DFT results

Ag at the (10-11)[1-210] symmetric tilt grain boundary in hcp Ru, substituting for Ru, 7.6 solute atoms per nm² | LAK + Landauer transport (remark: the same calculation in r2SCAN missed its lab check on pure metals' clean boundaries; may not be converged) | change in specific resistance relative to the clean grain boundary 0.386 fΩ m² | areal resistance 0.674 fΩ m² | R̄ 52.3 % | Landauer conductance divided by cross-sectional area 0.7763 ×10¹⁵ S/m²
interstitial O solute at the (131) twin grain boundary in C54-type TiSi2, 2.74 solute atoms per nm², with a the shortest axis and c the longest | LAK + Landauer transport (remark: the same calculation in r2SCAN missed its lab check on pure metals' clean boundaries; may not be converged) | change in specific resistance relative to the clean grain boundary -0.12 fΩ m² | areal resistance 1.79 fΩ m² | R̄ 52.9 % | Landauer conductance divided by cross-sectional area 0.2959 ×10¹⁵ S/m²
Σ75 (3 -4 0)/(2 -11 10) asymmetric GB (52.2°) of CsCl-type NiAl with Al occupying Ni sites, lowest arrangement found, 6.5 antisite atoms per nm² | r2SCAN + Landauer transport (remark: this method missed its lab check on pure metals' clean boundaries; includes any change in the boundary's own structure; may depend on the cell's size; may not be converged) | change in specific resistance relative to the clean grain boundary 0.259 fΩ m²
interstitial H at the 52.2° Σ75 asymmetric GB in bcc Mo with (3 -4 0)/(2 -11 10) planes, site ranked 107 of 210 from the most stable by a learned potential, 0.67 solute atoms per nm² | r2SCAN + Landauer transport (remark: this method missed its lab check on pure metals' clean boundaries) | change in specific resistance relative to the clean grain boundary 0.013 fΩ m² | areal resistance 0.957 fΩ m² | mean electron reflection probability for incidence from the (3 -4 0) grain 53.4 % | mean electron reflection probability for incidence from the (2 -11 10) grain 52.6 % | Landauer conductance divided by cross-sectional area 0.5536 ×10¹⁵ S/m²
Si at the Σ3 (112)[1-10] symmetric tilt grain boundary in fcc Ir, substituting for Ir, 2.76 solute atoms per nm² | r2SCAN + Landauer transport (remark: this method missed its lab check on pure metals' clean boundaries; may not be converged) | change in specific resistance relative to the clean grain boundary 0.135 fΩ m² | areal resistance 0.710 fΩ m² | R̄ 58.6 % | Landauer conductance divided by cross-sectional area 0.8263 ×10¹⁵ S/m²
Ru-doped Σ3 (111)[1-10] coherent twin grain boundary of fcc Cu, substituting for Cu, 3.01 solute atoms per nm² | PBEsol + Landauer transport (remark: the same calculation in r2SCAN missed its lab check on pure metals' clean boundaries; the solute hardly binds there; the solute's site lies off the boundary plane; may not be converged) | change in specific resistance relative to the clean grain boundary 0.431 fΩ m² | areal resistance 0.458 fΩ m² | R̄ 33.8 % | Landauer conductance divided by cross-sectional area 0.7378 ×10¹⁵ S/m²
interstitially B-doped Σ9 (221)[1-10] STGB in RuAl (structure type CsCl), 3.75 solute atoms per nm² | LAK + Landauer transport (remark: the same calculation in r2SCAN missed its lab check on pure metals' clean boundaries; may not be converged) | change in specific resistance relative to the clean grain boundary 0.324 fΩ m² | areal resistance 1.22 fΩ m² | R̄ 62.8 % | Landauer conductance divided by cross-sectional area 0.5127 ×10¹⁵ S/m²
Ti at the symmetric Σ11 (113)[1-10] tilt GB in face-centered cubic Rh, substituting for Rh, 1.19 solute atoms per nm² | LAK + Landauer transport (remark: the same calculation in r2SCAN missed its lab check on pure metals' clean boundaries; may not be converged) | change in specific resistance relative to the clean grain boundary 0.047 fΩ m² | areal resistance 0.233 fΩ m² | R̄ 35.6 % | Landauer conductance divided by cross-sectional area 1.531 ×10¹⁵ S/m²